Simulation summary

Within r2SCAN+D4, trigonal Ba2ZnH6 in P-3m1, No. 164 (biaxially strained by -1.2% in the (0001) plane) is found to have a computed band gap of 2.03 eV.

Within evGW0@PBEsol, tetragonal NaAgCdSiO4 in I-4, No. 82 is found to have a computed band gap of 2.73 eV.

Within HSE06, rhombohedral ZnHgO2 in R-3m, No. 166 is found to have a computed band gap of 2.37 eV.

Within HSE06, rhombohedral Nb2B in R3m, No. 160 is found to have a computed band gap of 0.00 eV.

Within PBEsol, tetragonal Mg5S4Te in I-4m2, No. 119 (biaxially strained by +2% in the (001) plane) is found to have a computed band gap of 1.79 eV.

Within PBEsol, tetragonal Rb2PtH4 in I4/mmm, No. 139 (same cell size and shape as K2PtH4) is found to have a computed band gap of 2.58 eV.

Within LDA, cubic Co3ZnC in Pm-3m, No. 221 is found to have a computed band gap of 0.00 eV.

monoclinic CH5NO2 in Pc, No. 7 (P = 4 GPa) was studied in DD-RSH-CAM, where its computed band gap equals 9.05 eV.

Within PBEsol, tetragonal MgAu2Al in P4/mmm, No. 123 is found to have a computed band gap of 0.00 eV.

tetragonal La2Zr2O5Te2 in I4/mmm, No. 139 (P = 12 GPa) was studied in CAM-B3LYP, where its computed band gap equals 3.98 eV.

Within OFR2, CaAu2Si2 in I4/mmm is found to have a computed band gap of 0.00 eV.

RbNaZn2P2 in P-3m1 was studied in PBE0, where its computed band gap equals 2.35 eV.

VPd2Au in P4/mmm was studied in HISS+SOC, where its computed band gap equals 0.00 eV.

Ag2Te2Se in C2/m (+3.6% shear strain between [100] and [010]) was studied in optB88-vdW, where its computed band gap equals 0.00 eV.

PoCl in C2/m (+0.75% biaxial strain in the (001) plane) was studied in HISS, where its computed band gap equals 1.26 eV.

Within HISS, hexagonal TiCoGe in P6_3/mmc, No. 194 (same cell size and shape as MnCoGe) is found to have a computed band gap of 0.00 eV.

orthorhombic ScWO4 in Cmmm, No. 65 was studied in PBEsol, where its computed band gap equals 0.00 eV.

Within PBEsol+D3(BJ), HgZn3S3Se in R3m is found to have a computed band gap of 0.77 eV.

Within HSE06, orthorhombic Sr2Cu3O5 in Cmmm, No. 65 is found to have a computed band gap of 0.00 eV.

TiMoSb in I4mm was studied in HSE06, where its computed band gap equals 0.00 eV.

Within HSE06, rhombohedral CsAsS2 in R-3m, No. 166 is found to have a computed band gap of 1.40 eV.

Within HSE06, cubic Cs3OI in Pm-3m, No. 221 is found to have a computed band gap of 1.59 eV.

As measured, Na3Sb (hexagonal, Na3As type, P63/mmc) has a band gap of 1.1 eV (n-type). Within r²SCAN, hexagonal Na3Sb in P6_3/mmc, No. 194 (P = 4 GPa) is found to have a computed band gap of 1.42 eV.

Within PBEsol+SOC, hexagonal ScAl3C3 in P6_3/mmc, No. 194 is found to have a computed band gap of 0.00 eV.

orthorhombic Ga5AlP4Sb2 in Pmm2, No. 25 (biaxially strained by +1.5% in the (001) plane) was studied in r2SCAN+D3(BJ), where its computed band gap equals 0.72 eV.

Within PBEsol, Ta2Nb7 in C2/m (-2% biaxial strain in the (100) plane) is found to have a computed band gap of 0.00 eV.

trigonal RuSeF in P3m1, No. 156 was studied in r²SCAN, where its computed band gap equals 0.00 eV.

Within PBEsol, cubic Cs3SO4Br in P-43m, No. 215 is found to have a computed band gap of 3.55 eV.

rhombohedral MgZnSe2 in R3m, No. 160 (P = 3 GPa) was studied in HSE06, where its computed band gap equals 2.96 eV.

trigonal Ba3Sc2ZrO9 in P-3m1, No. 164 (biaxially strained by +1.5% in the (11-20) plane) was studied in HSE06, where its computed band gap equals 0.00 eV.

LaCuAs in P63/mmc (on the lattice of LaAgAs) was studied in optPBE-vdW, where its computed band gap equals 0.00 eV.

Within r²SCAN, rhombohedral alite (Ca3SiO5) (under uniaxial strain of +0.5% in the [0001] direction) is found to have a computed band gap of 3.84 eV.